crystal, space group, system, functional, E_vac − EF [eV]
(011)-oriented orthorhombic C2NiTm surface, #38, "outermost layer a half-occupied layer of Tm, subsurface Ni", r2SCAN, 2.53
(111)-oriented A15 Nb3Te surface, -, "outermost layer a half-occupied layer of Te, subsurface 3 Nb", r2SCAN, 3.66